With DFT (r2SCAN), we obtain for trigonal Co2Ga3 (P-3m1) a crystal density of 8.07 g cm⁻³, an E_compound − E_competing phases of 33 meV/atom, a cohesive energy of 3.74 eV/atom and a density of states at the Fermi level of 0.62 per eV per atom.

With r²SCAN+U, we obtain for triclinic Ca8La8Fe8Sn7SbO48 (P1) (remark: the magnetic order is undecided) a largest atomic magnetic moment of 4.01 μ_B, a magnetization of 0.01 T and an energy of the lowest non-ferromagnetic order relative to the ferromagnetic state of -18 meV per magnetic atom.

With DFT (r2SCAN), we obtain for the (31-1) surface of Fe7Ti3O15 (Cc) (remark: may be polar) a γ_surf of 1.11 J m⁻².

Calculations on the (0 1 0) orthorhombic Zr3GeN surface (Cmcm) (slab: large) with RPBE yield a ΔE_H (RPBE) of -0.82 eV.

Calculations on monoclinic HfGe2O6 (C2/c) with hybrid DFT (HSE06) yield a computed band gap of 5.99 eV.

Calculations on the (101) surface of FeCoP (Pnma) with DFT (r2SCAN) yield an E_vac − EF of 4.51 eV.

With DFT (r2SCAN), we obtain for a neutral Sr vacancy in orthorhombic SrAgHg (Pnma) (Sr-rich) a defect formation enthalpy ΔHf of 2.19 eV.

Calculations on Ba2CdAs2 (Cmc21) with DFT (r2SCAN) yield a lowest antisite pair formation energy of 2.45 eV.